- Li2CuW2O8 (P-1): r2SCAN+U calculated density 6.85 g cm⁻³, decomposition energy (negative if stable) -12 meV per atom
- Th2In (I4/mcm, No. 140): r2SCAN G 28 GPa, elastic modulus 75 GPa
- TaNbO4 (I41md, No. 109): HSE06 theoretical band gap 0.84 eV
- Sc3GaO6 (Ia-3, No. 206): r2SCAN+U calculated density 4.38 g cm⁻³
- Rb2InGe4As7 (Cm): Boltzmann equation in r2SCAN (remark: without scattering by electrons) orientation-averaged phonon thermal conductivity at room temperature from r²SCAN Boltzmann transport calculations 1.32 W/mK
- monoclinic sodium nickel oxide: r2SCAN+U phonon mean free path at 50% cumulative lattice thermal conductivity at room temperature (BTE, r2SCAN+U) 18.7 nm, four-phonon contribution to the total scattering rate of heat-carrying phonons at room temperature (BTE, r2SCAN+U) 8.0 %
- SrV2O5 (Pmmn): HSE06 phonon mean-free-path at a normalised accumulated thermal conductivity of 0.5 at room temperature (Peierls–Boltzmann equation, HSE06) 24.1 nm, four-phonon scattering rate normalized to the total rate for heat-carrying phonons at room temperature (BTE at the HSE06 level) 6.1 %
- DyTiFe5Co6 (Imm2), (013) surface: r2SCAN specific surface energy 2.34 J/m²
- LuPdAl (P-62m, No. 189): isotropic Eliashberg theory in r2SCAN superconducting transition temperature from isotropic Eliashberg theory 0.4 K
- Ga2S5 (C2/c): HSE06+D3 net magnetic moment μ 0.00 Bohr magnetons per atom
- Y4ThN4 (I4/m, No. 87): the Boltzmann equation for a metal (r2SCAN, scaled by Ziman's formula, with PBEsol's spin-orbit correction) Ziman resistivity ρe-ph at T = 77 K 3.92 μΩ-cm
- KSi2N3 (Cmc21, No. 36): r2SCAN B0 200 GPa
- TbPd2Cu3 (P6/mmm, No. 191): isotropic Eliashberg theory in r2SCAN superconducting transition temperature from isotropic Eliashberg theory 0.0 K
- Sc4Cr2O9 (P-3c1), temperature: 300: r2SCAN (remark: without scattering by spins) lattice thermal conductivity along the most conductive direction at room temperature (BTE, r2SCAN) 14.04 W/mK, isotropic average of the lattice thermal conductivity tensor at room temperature without isotopic disorder (phonon Boltzmann equation, r2SCAN meta-GGA) 13.78 W/mK, a-axis lattice thermal conductivity at room temperature (r2SCAN, phonon BTE) 13.49 W/mK, lattice thermal conductivity along the b axis at room temperature (BTE, r2SCAN) 13.49 W/mK, r2SCAN BTE lattice thermal conductivity along c at room temperature 14.04 W/mK
- Be2GeSiP4 (I-4, No. 82): HSE06 theoretical smallest direct gap 1.92 eV
- CaCu5-type SrCu5(11-21) surface: r2SCAN+rVV10 specific surface energy 1.30 J/m²
- TmCo2Ge2 (I4/mmm, No. 139): PBEsol electron-phonon resistivity at 300 K 17.5 μΩ-cm
- Cs2HgInBr6 (Fm-3m): r2SCAN+rVV10 theoretical band gap 0.00 eV
- In5Te6 (C2/m, No. 12): derived from the Boltzmann equation for a metal (on r2SCAN's electron-phonon coupling, with PBEsol's spin-orbit correction) phonon-limited resistivity–density product at room temperature 258.2 μΩ cm g/cm³
- Sr2Mn2O5 (Pbam, No. 55), start: r²SCAN: spin-polarised G₀W₀@r2SCAN r²SCAN-based G₀W₀ offset of the lowest unoccupied d level above the conduction band edge 0.00 eV
- GdBiTe3 (R3m, No. 160): r2SCAN (remark: the magnetic order is undecided) net magnetic moment μ 1.40 Bohr magnetons per atom
- SnGeO4 (Cmmm): G₀W₀@r2SCAN G₀W₀ onset energy for fast impact ionization by hot electrons 13.29 eV, theoretical G₀W₀ QP energy gap taken as input to the ionization rates 3.60 eV, onset of fast hole impact ionization (II) in one-shot GW 8.4 eV, hot-electron lifetime 15 eV above the conduction band edge (G0W0) 6.86 fs
- olivine-type Mg2SiS4: r2SCAN calculated density 2.44 g cm⁻³, decomposition energy (negative if stable) -45 meV per atom, cohesive energy 4.16 eV per atom
- La2LuSe3 (P-3m1, No. 164): r2SCAN average volume per atom 26.2 Å3/atom
- MnZn8(1 0 0) surface (I4/mmm, No. 139): r2SCAN specific surface energy 0.98 J/m²
- MgFeO4 (Cmcm, No. 63): HSE06 theoretical smallest direct gap 2.87 eV
- CaIn2P2 (P63/mmc, No. 194), temperature: 600, carriers: electrons, doping: 19: r2SCAN's bands with HSE06's correction to the gap (with spin-orbit coupling) theoretical band gap including spin-orbit coupling 1.16 eV
- cobalt sulfarsenide (Pca21, No. 29): r2SCAN net magnetic moment μ 0.00 Bohr magnetons per atom
- Ti3AlO (Cmcm, No. 63): r2SCAN G 38 GPa, elastic modulus 106 GPa
- ZnAl2S4 (Fd-3m): r2SCAN+rVV10 ΔEf -1.22 eV per atom
- Al2SbAs(1 1 2) surface (P-4m2, No. 115): r2SCAN+rVV10 ionisation energy 5.27 eV
- Ba2La2Se5 (Cmce, No. 64): DD-r2SCANH with spin-orbit coupling DD-r²SCANH direct–fundamental gap difference Eg,dir − Eg 0.03 eV